- antipolar Pbca phase of Hf0.5Zr0.5O2 with 6.25% Ge substitution on the cation sublattice, ε_xx = ε_yy = -1% referred to the polar phase's (001) plane, this phase's own lowest-energy orientation, one SQS realization, Hf15Zr15Ge2O64: r2SCAN+rVV10 ECN(Ge) 5.8, mean bond length at Ge sites 1.946 Å, ECN(Hf) 6.8, mean bond length at Hf sites 2.130 Å, ECN(Zr) 6.8, mean bond length at Zr sites 2.143 Å